When Ge at the S position in stibnite diantimony trisulfide (4c Wyckoff site, 3 Sb neighbors, mean distance 2.75 Å) is calculated with r2SCAN+rVV10, the Bader charge on Ge for defect charge state q = +4 is 0.82 e, the Bader charge on Ge for defect charge state q = +2 is 0.56 e, the Bader charge on Ge for defect charge state q = 0 is 0.15 e and the Bader charge on Ge for defect charge state q = -2 is -0.31 e.